Computed values

We ran DFT (r2SCAN) on ZrV2SSe5 in No. 156 ((0001) in-plane biaxial strain of -1.2%) and found that its net moment is 0.2 μB per atom. We ran GW (G₀W₀@PBE) on cubic BaCl2 and found that its calculated band gap is 7.7 eV. We ran SevenNet-0 (machine-learned potential) on LiGaTi2O6 in No. 123 and found that its energy of formation is -2.1 eV per atom. When YAl3Sb4 in Pmm2 is calculated with SCAN (remark: doubtful: it includes the strain energy of another functional's geometry), the energy of formation is -0.1 eV per atom. We ran DFT-PBE on Ge2SiC in No. 156 and found that its volume is 17 Å³ per atom. When Al4P2BiSb in No. 25 (under uniaxial strain of -2.4% in the [010] direction) is calculated with MACE-MPA-0 (machine-learned potential), the volume is 25 Å³ per atom. When a sheet of TiSTe is calculated with DFT-PBE (remark: without LO-TO splitting), the top optical phonon is 345 cm⁻¹. We ran PW91 on Mo4FeCoB4 in No. 83 and found that its density of states within about 0.2 eV of the Fermi level is 0.554 states/eV per atom, its spin polarisation near the Fermi level is -20.00 % and its largest spin moment on one atom is 1.827 μB.